DFT results

TiNb2Ga4 (I4/mmm), neutral Ti vacancy, 28-atom cell, from the pure elements / PBEsol / defect formation energy 2.41 eV
PtZrHfTe<sub>6</sub> (P3m1), V<sub>Te</sub><sup>0</sup> defect (site 5 of 6), 36-atom cell, chemical potentials of the pure elements / rVV10 / defect formation energy 1.58 eV